According to r2SCAN+rVV10, orthorhombic RbPbPS4 (Pnma) has a main component Vzz of the EFG tensor at P of 0.76 ×10²¹ V/m² and an asymmetry parameter of the electric field gradient at P of 0.52.

At the DFT-r2SCAN level, orthorhombic ScMnPdPt (Pmmm) shows a main component Vzz of the EFG tensor at Sc of 1.56 ×10²¹ V/m², an asymmetry parameter of the electric field gradient at Sc of 0.47, a Sc quadrupolar coupling constant CQ (absolute value) of 8.31 MHz, a max. NQR freq. (Sc) of 1.74 MHz, a main component Vzz of the EFG tensor at Mn of 1.92 ×10²¹ V/m² and an asymmetry parameter of the electric field gradient at Mn of 0.79.

According to DFT-r2SCAN, monoclinic TlMnCrSe3 (P2_1/m) has a main component Vzz of the EFG tensor at Tl of 6.66 ×10²¹ V/m², an asymmetry parameter of the electric field gradient at Tl of 0.96, a main component Vzz of the EFG tensor at Mn of -2.27 ×10²¹ V/m², an asymmetry parameter of the electric field gradient at Mn of 0.18, a Mn quadrupolar coupling constant CQ (absolute value) of 18.1 MHz and a max. NQR freq. (Mn) of 5.40 MHz.

According to r2SCAN+U, triclinic ScU3O10 (P-1) has a main component Vzz of the EFG tensor at Sc of -5.45 ×10²¹ V/m², an asymmetry parameter of the electric field gradient at Sc of 0.98, a Sc quadrupolar coupling constant CQ (absolute value) of 29.0 MHz and a max. NQR freq. (Sc) of 5.57 MHz.